First-principles data

| formula | case | theory | remark | log10 of the rate constant of crossing the barrier in s⁻¹ (from the adsorbed state, 300 °C) | log10 of the rate constant of crossing the barrier in s⁻¹ (from the adsorbed state, 400 °C) |
|---|---|---|---|---|---|
| hydroxylated α-cristobalite SiO2(101) (single silanols, 4.9 OH/nm²) | reaction O-SiMe2Cl* + H2O → O-SiMe2(OH)* + HCl (co-reactant's ligand exchange; following O-H* + SiMe2Cl2 → O-SiMe2Cl* + HCl; the grafted Si is bonded to one O of the surface), 1.63 nm² cell | transition-state theory on HSE06-D3(BJ)//r²SCAN+rVV10 | r2SCAN+rVV10 missed its lab check on barriers; a higher saddle may lie on the way | 1.1 | 2.5 |